Calculated properties

Within LDA (VWN)+U, MnPtSe2S2 (P2/m) (remark: not the ground state; doubtful: it includes the strain energy of another functional's geometry) is found to have a MnPtSe4–MnPtS4 mixing energy (P2/m endmembers as reference) of 13.86 meV atom⁻¹.